{"formula": "2H-SiC", "sg": "P63mc", "case": "B on Si's site, in the growth that favours it most", "xc": "r2SCAN with HSE06 band edges", "formation energy at the VBM for charge state 0 [eV]": 2.73, "formation energy at the VBM for charge state -1 [eV]": 2.89}